Calculated properties

DD-RSH-CAM predicts that C2HgN2S2 [C2/m, no. 12] (at a pressure of 2 GPa) has a calculated smallest direct gap of 4.530 eV.
r2SCAN meta-GGA gives Cs2LaBiTe4 [P2/m] a calculated smallest direct gap of 1.891 eV.
TASK predicts that Zn2AlGa3O8 [R-3m, no. 166] has a calculated smallest direct gap of 4.788 eV.
vdW-DF-cx gives TiCl4 [I-42m] a calculated smallest direct gap of 3.358 eV.